DFT results

HSE06 predicts that CdAlSiAs3 (space group I-42d) has a formation energy of -0.31 eV/atom.
HSE06 gives CeCuSe₂ (space group P2₁/c) a calculated least direct gap of 1.66 eV.